DFT results

| formula | system | functional | outward normal displacement of N at t = 6.23 fs [Å] | outward normal displacement of N at t = 13.92 fs [Å] | outward normal displacement of N at t = 24.81 fs [Å] | outward normal displacement of N at t = 37.88 fs [Å] | outward normal displacement of N at t = 60.34 fs [Å] | outward normal displacement of N at t = 88.41 fs [Å] |
|---|---|---|---|---|---|---|---|---|
| clean Cu(111) + 9.1 N/nm² | recoil ejection of N from the surface, kick along the outward normal to the N atom, which has 3 N-Cu bonds to the surface and is outermost, 0.66 nm² cell at 0 K, one trajectory after a recoil of 5.748 eV | r2SCAN molecular dynamics | 0.54 | 1.06 | 1.58 | 2.00 | 2.50 | 3.00 |